IrCo2 (space group #164), ε_[0001] = -1.2%, uniaxial
functional: PBE
remark: not the ground state
density of states within about 0.2 eV of the Fermi level: 1.296 states/eV per atom
mean Fermi velocity: 3.254 10⁵ m/s
spin polarisation near the Fermi level: -16.14 %
largest spin moment on one atom: 1.642 μB

Fe3Co3Zn2C2 (space group #99), +2% biaxial strain parallel to (001)
functional: PBE
net moment: 0.5 μB/atom

MgBe2P2 (space group P-3m1)
functional: HSE06@PBE
calculated smallest direct gap: 3.560 eV

GaHfAs2F (space group #187)
functional: PBEsol
density of states within about 0.2 eV of the Fermi level: 0.134 states/eV per atom

SnCdSi2O6 (space group #15)
functional: PBEsol
mean electron mass: 1.99 m_e

ordered Na0.25Rb0.75H (space group #47), ε_[010] = +1%, uniaxial
functional: PBE
longest distance from Rb to its first shell of neighbours: 3.088 Å
mean transverse strain: -0.172 %

ordered Ge0.5Sn1.5ZnO3 (space group #99)
functional: r²SCAN+rVV10
hole mass (harmonic mean over directions): 0.834 m_e

MnFeNiO4 (space group #74), +1.6% uniaxial deformation along [100], cell otherwise fixed
functional: MACE-MPA-0 (machine-learned potential)
energy relative to the unstrained cell: 2.187 meV/atom
uniaxial stress, positive in tension: 3.901 GPa